DFT results

Task: estimate the r2SCAN with independent particles and HSE06's gap result for LiMg11HgAu5Al6O24 in P2/m.
Answer: variation of the optical absorption onset with polarisation 2.19 eV, independent-particle electronic dielectric constant 4.98, theoretical maximum solar cell efficiency for a film 500 nm thick 10.3 % and α at λ = 589 nm 0.00 per μm

Task: estimate the r2SCAN+U with independent particles and HSE06's gap result for TiVO3 in R-3, rhombohedral (gap: HSE06, wavelength: 589, thickness: 30).
Answer: variation of the optical absorption onset with polarisation 0.00 eV, α at λ = 589 nm 51.13 per μm, theoretical maximum solar cell efficiency for a film 30 nm thick 17.0 % and independent-particle electronic dielectric constant 7.81

Task: estimate the r2SCAN with independent particles and HSE06's gap result for KCu2ScB2S6 in P-3 (gap: HSE06, wavelength: 589, thickness: 500).
Answer: variation of the optical absorption onset with polarisation 0.10 eV, α at λ = 589 nm 0.00 per μm, theoretical maximum solar cell efficiency for a film 500 nm thick 5.8 %, independent-particle electronic dielectric constant 5.08 and V-number 7.4

Task: estimate the r2SCAN+rVV10 with independent particles and HSE06's gap result for HgMoAsPSe2 in P3m1, trigonal (gap: HSE06, wavelength: 954, thickness: 500).
Answer: variation of the optical absorption onset with polarisation 0.29 eV, α at λ = 954 nm 1.89 per μm, theoretical maximum solar cell efficiency for a film 500 nm thick 31.2 % and independent-particle electronic dielectric constant 15.00

Task: estimate the r2SCAN+rVV10 with independent particles and HSE06's gap result for AgInS2 in R-3m, rhombohedral.
Answer: variation of the optical absorption onset with polarisation 0.56 eV, independent-particle electronic dielectric constant 6.20, theoretical maximum solar cell efficiency for a film 500 nm thick 7.3 % and α at λ = 589 nm 0.00 per μm

Task: estimate the r2SCAN with independent particles and HSE06's gap result for RbSc2TaO6 in R-3 (gap: HSE06, wavelength: 589, thickness: 500).
Answer: variation of the optical absorption onset with polarisation 0.02 eV, α at λ = 589 nm 0.00 per μm, theoretical maximum solar cell efficiency for a film 500 nm thick 0.0 %, independent-particle electronic dielectric constant 3.14 and V-number 38.9

Task: estimate the r2SCAN with independent particles and r2SCANh's gap result for TiZnSb2 in I-42d (gap: own, wavelength: 589, thickness: 500).
Answer: variation of the optical absorption onset with polarisation 0.00 eV, α at λ = 589 nm 57.82 per μm, theoretical maximum solar cell efficiency for a film 500 nm thick 21.9 % and independent-particle electronic dielectric constant 15.77

Q: What does r2SCAN+rVV10 with independent particles and HSE06's gap give for TiP2O7 in Pc (gap: HSE06, wavelength: 589, thickness: 500)?
A: The variation of the optical absorption onset with polarisation is 0.19 eV, the α at λ = 589 nm is 0.00 per μm, the theoretical maximum solar cell efficiency for a film 500 nm thick is 0.0 %, the independent-particle electronic dielectric constant is 2.85 and the V-number is 38.6.

Task: estimate the r2SCAN with independent particles and HSE06's gap result for KUS3 in Cmcm, orthorhombic.
Answer: variation of the optical absorption onset with polarisation 0.40 eV, independent-particle electronic dielectric constant 6.11, theoretical maximum solar cell efficiency for a film 30 nm thick 8.6 % and α at λ = 589 nm 0.55 per μm

Task: estimate the r2SCAN with independent particles and HSE06's gap result for Ca2AgO3 in P-1, triclinic.
Answer: variation of the optical absorption onset with polarisation 1.36 eV, independent-particle electronic dielectric constant 8.51, theoretical maximum solar cell efficiency for a film 30 nm thick 22.6 % and α at λ = 589 nm 6.91 per μm

Task: estimate the r2SCAN+D4 with independent particles and HSE06's gap result for GeS2 in P42/nmc, tetragonal.
Answer: variation of the optical absorption onset with polarisation 0.50 eV, theoretical maximum solar cell efficiency for a film 500 nm thick 9.3 %, independent-particle electronic dielectric constant 5.72 and α at λ = 589 nm 0.00 per μm

Task: estimate the r2SCAN+rVV10 with independent particles and HSE06's gap result for Ho2Te3 in Fddd.
Answer: variation of the optical absorption onset with polarisation 0.32 eV, independent-particle electronic dielectric constant 8.52, theoretical maximum solar cell efficiency for a film 500 nm thick 10.9 % and α at λ = 589 nm 1.39 per μm

Task: estimate the r2SCAN with independent particles and HSE06's gap result for Ga8Ge2As8H9Cl8F in P3m1.
Answer: variation of the optical absorption onset with polarisation 2.98 eV, independent-particle electronic dielectric constant 5.50, theoretical maximum solar cell efficiency for a film 500 nm thick 26.3 % and α at λ = 589 nm 1.59 per μm

Task: estimate the r2SCAN with independent particles and HSE06's gap result for orthorhombic perovskite CdTiO3 in Pnma, orthorhombic (gap: HSE06, wavelength: 589, thickness: 500).
Answer: variation of the optical absorption onset with polarisation 0.08 eV, α at λ = 589 nm 0.00 per μm, theoretical maximum solar cell efficiency for a film 500 nm thick 0.1 %, independent-particle electronic dielectric constant 5.58 and V-number 16.9

Q: What does r2SCAN with independent particles and HSE06's gap give for LuNbO3 in Amm2?
A: The variation of the optical absorption onset with polarisation is 1.99 eV, the independent-particle electronic dielectric constant is 6.72, the theoretical maximum solar cell efficiency for a film 500 nm thick is 17.1 % and the α at λ = 589 nm is 0.00 per μm.

Q: What does r2SCAN+U with independent particles and r2SCAN+U's gap give for Fe2CrVO6 in R3?
A: The variation of the optical absorption onset with polarisation is 0.38 eV, the independent-particle electronic dielectric constant is 6.92, the α at λ = 589 nm is 2.46 per μm and the theoretical maximum solar cell efficiency for a film 30 nm thick is 9.9 %.

Q: What does r2SCAN with independent particles and G0W0's gap give for CaDy16HfSe8S19 in Cm (gap: G0W0, wavelength: 589, thickness: 500)?
A: The variation of the optical absorption onset with polarisation is 1.13 eV, the α at λ = 589 nm is 0.10 per μm, the theoretical maximum solar cell efficiency for a film 500 nm thick is 8.1 % and the independent-particle electronic dielectric constant is 5.37.

Q: What does r2SCAN+U with independent particles and r2SCAN+U's gap give for Cu3VO4 in I-42m, tetragonal?
A: The variation of the optical absorption onset with polarisation is 0.06 eV, the independent-particle electronic dielectric constant is 10.76, the α at λ = 589 nm is 56.56 per μm and the theoretical maximum solar cell efficiency for a film 50 nm thick is 5.1 %.

Q: What does r2SCAN+U with independent particles and r2SCAN+U's gap give for Sr2CuO3 in Immm, orthorhombic?
A: The variation of the optical absorption onset with polarisation is 1.12 eV, the independent-particle electronic dielectric constant is 5.19 and the α at λ = 589 nm is 21.61 per μm.

Task: estimate the r2SCAN+rVV10 with independent particles and HSE06's gap result for Dy9H11S8 in R-3m, rhombohedral.
Answer: variation of the optical absorption onset with polarisation 0.76 eV, independent-particle electronic dielectric constant 6.66, theoretical maximum solar cell efficiency for a film 500 nm thick 6.5 % and α at λ = 589 nm 0.00 per μm

Q: What does r2SCAN with independent particles and HSE06's gap give for scheelite-type NaReO4 (gap: HSE06, wavelength: 470, thickness: 500)?
A: The variation of the optical absorption onset with polarisation is 0.02 eV, the α at λ = 470 nm is 0.00 per μm, the theoretical maximum solar cell efficiency for a film 500 nm thick is 0.0 %, the independent-particle electronic dielectric constant is 3.73 and the V-number is 29.4.

Task: estimate the r2SCAN with independent particles and HSE06's gap result for Cs2LiTaO4 in Pca21, orthorhombic (gap: HSE06, wavelength: 470, thickness: 500).
Answer: variation of the optical absorption onset with polarisation 0.02 eV, α at λ = 470 nm 0.00 per μm, theoretical maximum solar cell efficiency for a film 500 nm thick 0.0 %, independent-particle electronic dielectric constant 3.13 and V-number 45.2

Task: estimate the r2SCAN with independent particles and r2SCANh's gap result for ScNb3O6 in P6322, hexagonal (gap: own, wavelength: 1550, thickness: 500).
Answer: variation of the optical absorption onset with polarisation 0.62 eV, α at λ = 1550 nm 0.00 per μm, theoretical maximum solar cell efficiency for a film 500 nm thick 24.3 % and independent-particle electronic dielectric constant 8.55

Q: What does r2SCAN+rVV10 with independent particles and HSE06's gap give for Cs4Cd3Te7 in Cm, monoclinic?
A: The variation of the optical absorption onset with polarisation is 1.01 eV, the independent-particle electronic dielectric constant is 5.98, the theoretical maximum solar cell efficiency for a film 500 nm thick is 26.9 % and the α at λ = 589 nm is 3.53 per μm.